Simulation summary

With r²SCAN, we obtain for platinum silver phosphide (Pt5AgP) in #123 a shear modulus G of 57.0 GPa, a modulus of elasticity in tension of 158 GPa, a transverse contraction ratio of 0.38, a crystal density of 17 g/cc, a modulus of hydrostatic compression of 221 GPa and a universal anisotropy factor A_U of 1.2.

With r²SCAN, we obtain for the Ta-V-Mo compound Ta2V3Mo in #166 a shear modulus G of 87.9 GPa, a modulus of elasticity in tension of 233 GPa, a transverse contraction ratio of 0.33, a crystal density of 11 g/cc, a modulus of hydrostatic compression of 223 GPa and a universal anisotropy factor A_U of 0.02.

With r2SCAN+U, we obtain for tantalum vanadium oxide (TaVO4) in #14 a shear modulus G of 108 GPa, a modulus of elasticity in tension of 281 GPa, a transverse contraction ratio of 0.29, a crystal density of 7.35 g/cc, a modulus of hydrostatic compression of 226 GPa and a universal anisotropy factor A_U of 1.4.

Calculations on calcium tin germanide (Ca2SnGe) in #38 with r²SCAN yield a shear modulus G of 31.4 GPa, a modulus of elasticity in tension of 76.9 GPa, a transverse contraction ratio of 0.22, a crystal density of 4.10 g/cc, a modulus of hydrostatic compression of 46.2 GPa and a universal anisotropy factor A_U of 0.16.

Calculations on the Ba-Pd-Al compound Ba2Pd2Al in #43 with r²SCAN yield a shear modulus G of 14.0 GPa, a modulus of elasticity in tension of 37.8 GPa, a transverse contraction ratio of 0.35, a crystal density of 6.25 g/cc, a modulus of hydrostatic compression of 40.5 GPa and a universal anisotropy factor A_U of 1.1.

With r²SCAN, we obtain for the Sc-Pt-Cu compound Sc4Pt2Cu in #166 a shear modulus G of 34.3 GPa, a modulus of elasticity in tension of 93.3 GPa, a transverse contraction ratio of 0.36, a crystal density of 7.79 g/cc, a modulus of hydrostatic compression of 111 GPa and a universal anisotropy factor A_U of 0.19.

With r²SCAN, we obtain for iron cobalt boride (FeCoB2) in #38 a shear modulus G of 165 GPa, a modulus of elasticity in tension of 415 GPa, a transverse contraction ratio of 0.26, a crystal density of 7.27 g/cc, a modulus of hydrostatic compression of 284 GPa and a universal anisotropy factor A_U of 0.27.

Calculations on the V-Mo-Ru compound V3MoRu2 in #65 with r²SCAN yield a shear modulus G of 118 GPa, a modulus of elasticity in tension of 309 GPa, a transverse contraction ratio of 0.30, a crystal density of 9.16 g/cc, a modulus of hydrostatic compression of 262 GPa and a universal anisotropy factor A_U of 0.18.

With r²SCAN, we obtain for the Hf-Co-Sn compound Hf6CoSn2 in #189 a shear modulus G of 71.7 GPa, a modulus of elasticity in tension of 181 GPa, a transverse contraction ratio of 0.27, a crystal density of 12.3 g/cc, a modulus of hydrostatic compression of 129 GPa and a universal anisotropy factor A_U of 0.32.

With r²SCAN, we obtain for SrCu3Zr4O12 in Im-3 a shear modulus G of 95.5 GPa, a modulus of elasticity in tension of 247 GPa, a transverse contraction ratio of 0.29, a crystal density of 5.84 g/cc, a modulus of hydrostatic compression of 201 GPa and a universal anisotropy factor A_U of 0.16.

With r²SCAN, we obtain for the Sc-Ag-Zn compound Sc3Ag2Zn4 in #12 a shear modulus G of 44.0 GPa, a modulus of elasticity in tension of 113 GPa, a transverse contraction ratio of 0.28, a crystal density of 6.35 g/cc, a modulus of hydrostatic compression of 83.3 GPa and a universal anisotropy factor A_U of 0.46.

With r²SCAN, we obtain for the La-Ni-Al compound LaNi2Al5 in #71 a shear modulus G of 66.9 GPa, a modulus of elasticity in tension of 165 GPa, a transverse contraction ratio of 0.23, a crystal density of 4.78 g/cc, a modulus of hydrostatic compression of 101 GPa and a universal anisotropy factor A_U of 0.25.

With r2SCAN+rVV10, we obtain for SiAsTe3 in #148 a shear modulus G of 16.3 GPa, a modulus of elasticity in tension of 41.1 GPa, a transverse contraction ratio of 0.26, a crystal density of 5.43 g/cc, a modulus of hydrostatic compression of 24.0 GPa and a universal anisotropy factor A_U of 2.8.

Calculations on SnCaTeO6 in #149 with r²SCAN yield a shear modulus G of 54.9 GPa, a modulus of elasticity in tension of 141 GPa, a transverse contraction ratio of 0.28, a crystal density of 5.25 g/cc, a modulus of hydrostatic compression of 94.8 GPa and a universal anisotropy factor A_U of 0.82.

Calculations on the Y-Rh-Cu-Ga compound Y4Rh2CuGa in #123 with r²SCAN yield a shear modulus G of 33.1 GPa, a modulus of elasticity in tension of 88.8 GPa, a transverse contraction ratio of 0.34, a crystal density of 6.91 g/cc, a modulus of hydrostatic compression of 92.9 GPa and a universal anisotropy factor A_U of 0.01.

Calculations on Gd7CoI12 in P1 with r2SCAN+rVV10 yield a shear modulus G of 13.9 GPa, a modulus of elasticity in tension of 35.0 GPa, a transverse contraction ratio of 0.25, a crystal density of 6.09 g/cc, a modulus of hydrostatic compression of 23.7 GPa and a universal anisotropy factor A_U of 0.17.

With r²SCAN, we obtain for barium platinum ruthenium oxide (BaPtRuO6) in #149 a shear modulus G of 32.7 GPa, a modulus of elasticity in tension of 88.3 GPa, a transverse contraction ratio of 0.35, a crystal density of 6.47 g/cc, a modulus of hydrostatic compression of 88.9 GPa and a universal anisotropy factor A_U of 1.3.

With r²SCAN, we obtain for Na6HF5 in C2/m a shear modulus G of 32.6 GPa, a modulus of elasticity in tension of 79.7 GPa, a transverse contraction ratio of 0.22, a crystal density of 2.63 g/cc, a modulus of hydrostatic compression of 47.8 GPa and a universal anisotropy factor A_U of 0.18.

With r²SCAN, we obtain for Ca5Pd2Bi in I4/mcm a shear modulus G of 18.0 GPa, a modulus of elasticity in tension of 46.5 GPa, a transverse contraction ratio of 0.29, a crystal density of 4.52 g/cc, a modulus of hydrostatic compression of 36.9 GPa and a universal anisotropy factor A_U of 0.49.

Calculations on calcium gallium silicide (Ca3Ga2Si2) in #71 with r²SCAN yield a shear modulus G of 41.9 GPa, a modulus of elasticity in tension of 100 GPa, a transverse contraction ratio of 0.20, a crystal density of 3.18 g/cc, a modulus of hydrostatic compression of 54.4 GPa and a universal anisotropy factor A_U of 0.27.

Calculations on Sr12Bi4PN3 in Im-3m with r2SCAN+rVV10 yield a shear modulus G of 35.8 GPa, a modulus of elasticity in tension of 84.6 GPa, a transverse contraction ratio of 0.18, a crystal density of 5.38 g/cc, a modulus of hydrostatic compression of 44.5 GPa and a universal anisotropy factor A_U of 0.11.

Calculations on the Y-Ir-Pd-Ga compound Y2IrPdGa4 in #38 with r²SCAN yield a shear modulus G of 49.2 GPa, a modulus of elasticity in tension of 129 GPa, a transverse contraction ratio of 0.31, a crystal density of 8.59 g/cc, a modulus of hydrostatic compression of 107 GPa and a universal anisotropy factor A_U of 0.83.

Calculations on barium nickel arsenide (BaNiAs) in #198 with r²SCAN yield a shear modulus G of 28.1 GPa, a modulus of elasticity in tension of 73.9 GPa, a transverse contraction ratio of 0.32, a crystal density of 6.45 g/cc, a modulus of hydrostatic compression of 67.2 GPa and a universal anisotropy factor A_U of 0.37.

With r2SCAN+U, we obtain for potassium cobalt oxide (K6Co2O7) in #14 a shear modulus G of 19.1 GPa, a modulus of elasticity in tension of 49.2 GPa, a transverse contraction ratio of 0.29, a crystal density of 2.84 g/cc, a modulus of hydrostatic compression of 38.5 GPa and a universal anisotropy factor A_U of 0.10.

Calculations on Na8P8O24·6H2O in #2 with r²SCAN yield a shear modulus G of 18.4 GPa, a modulus of elasticity in tension of 46.7 GPa, a transverse contraction ratio of 0.27, a crystal density of 2.21 g/cc, a modulus of hydrostatic compression of 33.1 GPa and a universal anisotropy factor A_U of 0.55.

With r²SCAN, we obtain for V2AlB6 in P6/mmm a shear modulus G of 203 GPa, a modulus of elasticity in tension of 475 GPa, a transverse contraction ratio of 0.17, a crystal density of 4.47 g/cc, a modulus of hydrostatic compression of 230 GPa and a universal anisotropy factor A_U of 0.31.

With r²SCAN, we obtain for Sr2CaSbO6 in P21/c a shear modulus G of 54.0 GPa, a modulus of elasticity in tension of 140 GPa, a transverse contraction ratio of 0.29, a crystal density of 5.02 g/cc, a modulus of hydrostatic compression of 114 GPa and a universal anisotropy factor A_U of 0.20.

Calculations on BaGeSe3 in #12 with r2SCAN+rVV10 yield a shear modulus G of 10.1 GPa, a modulus of elasticity in tension of 27.3 GPa, a transverse contraction ratio of 0.35, a crystal density of 5.07 g/cc, a modulus of hydrostatic compression of 28.8 GPa and a universal anisotropy factor A_U of 4.1. In the lab, BaGeSe3 (orthorhombic) shows a density of 4.74 g/cm³ (directly measured, below X-ray density).

Calculations on scandium hafnium zirconium nitride (Sc4Hf3ZrN8) in #166 with r²SCAN yield a shear modulus G of 182 GPa, a modulus of elasticity in tension of 437 GPa, a transverse contraction ratio of 0.20, a crystal density of 8.27 g/cc, a modulus of hydrostatic compression of 242 GPa and a universal anisotropy factor A_U of 0.01.

Calculations on La6SbAs3S2 in #12 with r2SCAN+rVV10 yield a shear modulus G of 42.2 GPa, a modulus of elasticity in tension of 106 GPa, a transverse contraction ratio of 0.26, a crystal density of 5.94 g/cc, a modulus of hydrostatic compression of 72.4 GPa and a universal anisotropy factor A_U of 1.2.

With r²SCAN, we obtain for rubidium hexafluorozirconate in #164 a shear modulus G of 14.9 GPa, a modulus of elasticity in tension of 38.0 GPa, a transverse contraction ratio of 0.27, a crystal density of 4.04 g/cc, a modulus of hydrostatic compression of 27.9 GPa and a universal anisotropy factor A_U of 0.13.

Calculations on Y6BiAs3P2 in C2/m with r2SCAN+rVV10 yield a shear modulus G of 54.5 GPa, a modulus of elasticity in tension of 133 GPa, a transverse contraction ratio of 0.22, a crystal density of 5.71 g/cc, a modulus of hydrostatic compression of 80.8 GPa and a universal anisotropy factor A_U of 0.62.